Simulation summary

Q: What does DD-PBE0 give for an O vacancy in amorphous In-Nb oxide (In:Nb = 5:1) (mean over sites, Fermi level at the conduction band minimum, against ½O2) (remark: a learned potential made the glass; not checked against measurements; single trapped electrons weren't searched, and may be lower in hybrids)?
A: The energy of formation for charge state +2 is 3.60 eV.

Q: What does r2SCAN+rVV10//rev-vdW-DF2 give for CH2OH on O-precovered Ir(111) (9.7 O/nm²) (1.03 nm² cell) (remark: the same calculation in rev-vdW-DF2 missed its lab check on clean surfaces; the layer rearranges into a higher form than its reference, and a lower one may exist; the search may have missed a lower arrangement of the layer)?
A: The formation energy relative to CH4(g), H2O(g) and H2(g) is 1.22 eV and the E_ads − E_ads(clean surface), positive if weaker is 0.54 eV.

Task: estimate the rev-vdW-DF2 result for SiH2CH3 on the N(CH3)2-modified NbSi2(10-12) slab (silicon termination, initial N(CH3)2 surface density 3.9 per nm²) (1.53 nm² cell) (remark: this method missed its lab check on clean surfaces; the surface itself rearranges).
Answer: formation energy relative to CH4(g), SiH4(g) and H2(g) -0.36 eV and E_ads − E_ads(clean surface), positive if weaker 0.49 eV

Q: What does rev-vdW-DF2 give for Al(N(CH3)3) adsorbed on Al-terminated NiAl(100) (remark: this method missed its lab check)?
A: The formation energy (reference phases: Al(s), CH4(g), NH3(g), H2(g)) is 0.90 eV.